Simulation summary

GLLB-SC predicts that Ga2 Ge1 Mg1 N4 [I-4] (+3% (110) biaxial strain) has a theoretical energy gap of 2.73 eV. LDA predicts that LaMnZn2 intermetallic [P4/mmm] (uniaxial strain ε = -2% along [100]) has a theoretical energy gap of 0.00 eV.